DFT results

Compound & System & Functional & Remark & Result \\
\hline
MoSi$_{2}$(10$\bar{1}$1) surface reaction SiH$_{2}$F* → SiH$_{2}$* + F* (hexagonal crystal structure, Si-terminated slab) & - & harmonic transition-state theory on r2SCAN+rVV10//rev-vdW-DF2 & the same calculation in rev-vdW-DF2 missed its lab check on barriers; the surface itself rearranges; further bonds break past the saddle & log10 of the reverse rate constant in s⁻¹ at 300 °C, per site at unit coverages 9.7 \\
Mo(cyclo-CCHCHCHCH)(CO)2(NO)* → Mo(CO)2(NO)* + cyclo-CCHCHCHCH* on Mo(110) & - & harmonic transition-state theory on RPBE//rev-vdW-DF2 & the barrier may be far too high, as the path may not begin at the reactant's lowest pose; DFT didn't follow the whole path & log10 of the reverse rate constant in s⁻¹ at 300 °C, per site at unit coverages -6.7 \\
B atom transfer from adsorbed BBB to the Si-terminated (112) surface of tetragonal WSi$_{2}$, leaving B2* & - & harmonic transition-state theory on r2SCAN+rVV10//rev-vdW-DF2 & the same calculation in rev-vdW-DF2 missed its lab check on barriers; an adsorbed atom has sunk below the surface; the surface itself rearranges; a lower path, on which other bonds change too, may exist; only an estimate, as no saddle converged & log10 of the reverse rate constant in s⁻¹ at 300 °C, per site at unit coverages 5.2 \\
surface reaction TiF4* + AlCl2* → AlCl2F* + TiF3* on the Al-terminated γ-TiAl(110) surface & - & harmonic transition-state theory on RPBE//rev-vdW-DF2 & may include the slab's own magnetism & log10 of the reverse rate constant in s⁻¹ at 300 °C, per site at unit coverages 11.2 \\
Al(C$_{2}$H$_{5}$)$_{3}$Cl(a) → Al(C$_{2}$H$_{5}$)$_{2}$Cl(a) + C$_{2}$H$_{5}$(a), IrAl(110), Al/Ir termination & - & harmonic transition-state theory on rev-vdW-DF2 & this method missed its lab check on barriers; the barrier may be far too high, as the path may not begin at the reactant's lowest pose; the path may not begin at the reactant's pose; no saddle was found on the path & log10 of the reverse rate constant in s⁻¹ at 300 °C, per site at unit coverages 1.3 \\
conversion of Ta(NH$_{2}$)Br$_{4}$* to Ta(HBr)(NH)Br$_{3}$* on N-terminated ε-TaN(10$\bar{1}$1) & - & harmonic transition-state theory on optB88-vdW//rev-vdW-DF2 & the same calculation in rev-vdW-DF2 missed its lab check on barriers; only an estimate, as no saddle converged; a reactant or product has no intact minimum & log10(k$_{rev}$/s⁻¹) at 300 °C 8.7 \\
SiH$_{3}$OC(CH$_{3}$)(CHC(CH$_{3}$)(O))* → SiH$_{2}$OC(CH$_{3}$)(CHC(CH$_{3}$)(O))* + H* on Rh(211) & - & harmonic transition-state theory on optB88-vdW//rev-vdW-DF2 & the same calculation in rev-vdW-DF2 missed its lab check on barriers; it probably has a faster way to split; the saddle is mainly another motion than the bond's breaking & log10 of the reverse rate constant in s⁻¹ at 300 °C, per site at unit coverages -3.0; base-10 logarithm of the reactive sticking coefficient at 300 °C 0.0 \\
SiF$_{2}$N(CH$_{3}$)$_{2}$(ads) → N(CH$_{3}$)$_{2}$(ads) + SiF$_{2}$(ads) on δ-Ni$_{2}$Si(100) with Ni termination, axes b < a < c & - & harmonic transition-state theory on optB88-vdW//rev-vdW-DF2 & the same calculation in rev-vdW-DF2 missed its lab check on barriers; a lower minimum than the products' lies just after the saddle & log10 of the reverse rate constant in s⁻¹ at 300 °C, per site at unit coverages 8.1 \\
reaction TiCpCl3* → TiCl3* + (Cp)* on Si-terminated C54-TiSi2(111) & - & harmonic transition-state theory on RPBE//rev-vdW-DF2 & the surface itself rearranges; DFT didn't follow the whole path & log10 of the reverse rate constant in s⁻¹ at 300 °C, per site at unit coverages 1.0 \\
Br$_{2}$(a) → 2 Br(a) step on an Al$_{3}$Ti(110) slab with Al termination & - & harmonic transition-state theory on optB88-vdW//rev-vdW-DF2 & the same calculation in rev-vdW-DF2 missed its lab check on barriers; no saddle, as the path falls straight to the products; a reactant or product has no intact minimum & log10 of the reverse rate constant in s⁻¹ at 300 °C, per site at unit coverages -6.7 \\
reaction of adsorbed H$_{2}$O with adsorbed Cl to produce adsorbed HCl and OH on the Mo/N-terminated (001) surface of β-Mo$_{2}$N & - & harmonic transition-state theory on r2SCAN+rVV10//rev-vdW-DF2 & the same calculation in rev-vdW-DF2 missed its lab check on barriers & log10 of the reverse rate constant in s⁻¹ at 300 °C, per site at unit coverages 12.9 \\
the reaction hfac* + N2H4* → Hhfac* + NH2NH* on Ru(0001) & Hhfac: hexafluoroacetylacetone (enol), hfac: hexafluoroacetylacetonate & harmonic transition-state theory on optB88-vdW//rev-vdW-DF2 & the same calculation in rev-vdW-DF2 missed its lab check on barriers & log10 of the reverse rate constant in s⁻¹ at 300 °C, per site at unit coverages 9.0 \\
reaction HI* + O* → OH* + I* on Ni/Si-terminated NiSi(010) (axes b < a < c) & - & harmonic transition-state theory on optB88-vdW//rev-vdW-DF2 & the same calculation in rev-vdW-DF2 missed its lab check on barriers & log10 of the reverse rate constant in s⁻¹ at 300 °C, per site at unit coverages 3.4 \\
elementary step *H$_{2}$O + *Cl → *HCl + *OH on the Si-terminated (011) surface of PtSi (b < a < c setting) & - & harmonic transition-state theory on rev-vdW-DF2 & this method missed its lab check on barriers & log10 of the reverse rate constant in s⁻¹ at 300 °C, per site at unit coverages 11.7 \\
C$_{2}$H$_{4}$(a) → 2 CH$_{2}$(a) over Cu(111) & - & harmonic transition-state theory on RPBE//rev-vdW-DF2 & the saddle has no imaginary mode on a rigid slab & log10 of the reverse rate constant in s⁻¹ at 300 °C, per site at unit coverages 11.5; base-10 logarithm of the reactive sticking coefficient at 300 °C -21.7 \\
the reaction SiH3OC(CH3)(CHC(CH3)(O))* → acac* + SiH3* on Co/Si-terminated CoSi2(110) & acac: acetylacetonate & harmonic transition-state theory on RPBE//rev-vdW-DF2 & it probably has a faster way to split & log10 of the reverse rate constant in s⁻¹ at 300 °C, per site at unit coverages -2.8; base-10 logarithm of the reactive sticking coefficient at 300 °C -15.1 \\